Calculated properties

1. hydroxylated m-HfO$_{2}$(001) at a bridging OH coverage of 7.6 nm⁻², F atom (bonded to 2 Hf of the surface) of reacted NF3 (split into NO (with O from the slab, on O) and 3 × F (on Hf)), coverage 0.95 per nm²: r2SCAN ΔSCF on r2SCAN+rVV10 geometries (remark: not checked against measurements; other products may be lower) F 1s core-electron binding energy shift (ΔCEBE) relative to F bound to N in an isolated NF$_{3}$ molecule -4.88 eV, initial-state contribution to the F 1s core-level shift relative to F bonded to N in gas-phase NF$_{3}$ -3.07 eV, final-state contribution to the F 1s core-level shift relative to F bonded to N in gas-phase NF$_{3}$ -1.81 eV